DFT results

CrMoNiRh (Pmmm) | r2SCAN meta-GGA | reflectance (450 nm) 67 % | reflectance (550 nm) 66 % | reflectance (633 nm) 65 % | reflectance (650 nm) 65 %
InMg2Sc (P4/mmm) | r2SCAN meta-GGA | reflectance (450 nm) 44 % | reflectance (550 nm) 53 % | reflectance (633 nm) 56 % | reflectance (650 nm) 56 %
CaGe2RhY (C2/m) | r2SCAN meta-GGA | reflectance (450 nm) 42 % | reflectance (550 nm) 46 % | reflectance (633 nm) 48 % | reflectance (650 nm) 47 %
PScTe (Pnma) | r2SCAN meta-GGA | reflectance (450 nm) 50 % | reflectance (550 nm) 50 % | reflectance (633 nm) 48 % | reflectance (650 nm) 48 %
PrRhSn (P-62m) | r2SCAN meta-GGA | reflectance (450 nm) 46 % | reflectance (550 nm) 55 % | reflectance (633 nm) 47 % | reflectance (650 nm) 46 %
Pt3Al2 (P-3m1) | r2SCAN meta-GGA | reflectance (450 nm) 54 % | reflectance (550 nm) 60 % | reflectance (633 nm) 62 % | reflectance (650 nm) 63 %
Sc3Se2Te2 (C2/m) | r2SCAN+rVV10 | reflectance (450 nm) 33 % | reflectance (550 nm) 30 % | reflectance (633 nm) 28 % | reflectance (650 nm) 28 %
NSb2Ti6 (P-3m1) | r2SCAN meta-GGA | reflectance (450 nm) 46 % | reflectance (550 nm) 50 % | reflectance (633 nm) 55 % | reflectance (650 nm) 56 %